Simulation summary

Q: What does PBEsol ΔSCF on r²SCAN+rVV10 geometries give for a surface Co atom (bonded to 9 Co, and to C of the adsorbate; 0.1 Å above the adsorbate-free surface's top heavy atom; one of 3 alike) beside the adsorbed product of the step Mo(CO)6 → Mo(CO)5* + CO* on clean Co(0001) surface (coverage 1.19 per nm²) (remark: its lab check passed, but had no case like this; its calibration, in a metal, may not carry over; the product may have lower forms; about the mean of a spin-split line)?
A: The BE(Co 2p3/2) relative to the Fermi edge with single-line experimental calibration is 778.19 eV.

Task: estimate the r²SCAN ΔSCF on r²SCAN+rVV10 geometries result for a surface Co atom (bonded to 7 Si, and to Cl of the adsorbate; 0.5 Å below the adsorbate-free surface's top heavy atom; one of 2 alike) beside intact adsorbed MoCl5 on adsorbate-free CoSi₂(111) cut to expose an intact Si-Co-Si sandwich layer (coverage 0.91 per nm²) (remark: its lab check passed, but had no case like this; its calibration, in a metal, may not carry over; at best metastable, as a reacted form is lower).
Answer: BE(Co 2p3/2) relative to the Fermi edge with single-line experimental calibration 778.26 eV